DFT results

Crystal & Symmetry & System & Functional & Result \\
\hline
In4GaAlP6 & P1 & neutral Vac_In (site 2 of 4), 36-site supercell & GGA-PBEsol & average outward movement of the atoms coordinating the defect site -0.422 Å; largest displacement magnitude among host-lattice atoms 0.781 Å \\
Ca$_2$Cu (010) surface & Pnma, orthorhombic & film 8.3 angstroms in thickness & GGA-PBEsol & mean nearest-neighbour (NN) spacing 2.747 Å; distance between the top and bottom atomic planes of the slab 6.196 Å; min. internuclear distance 2.426 Å \\